DFT results

InGeSbSe4 [R3m] by r²SCAN+rVV10 → lowest q = 0 optical phonon frequency ν_opt (minus sign if imaginary) 35.99 cm⁻¹